DFT results

Crystal, Case, Method, Remark, Distance from the attacked W to the leaving O [Å], Distance from the attacked W to the molecule's F [Å], Distance from the molecule's F to the transferred H [Å], Distance from the leaving O to the transferred H [Å]
WO3 in the amorphous state, "reaction W-O + HF → W-F + H-O of one molecule with one W-O bond, post-reaction structure for a 1.94 Å scissile bond chosen as representative, where the attacked tungsten had 6 O ligands and the leaving oxygen bound 2 W at 121° to the bond", r2SCAN+rVV10, "a learned potential made the glass; its cells are open ones, with large voids; the attacked bond doesn't fully break", 2.18, 1.90, 2.13, 0.98